Simulation summary

r²SCAN on HSE06 geometries gives a W–H defect pair (W_Hf–H_i) in monoclinic HfO2 (q = +1, S = 1, approximate C1 symmetry) a total hydrogen spin population of 0.02 electrons, a total hafnium spin population of 0.06 electrons, a total oxygen spin population of 0.43 electrons and a total tungsten spin population of 1.49 electrons.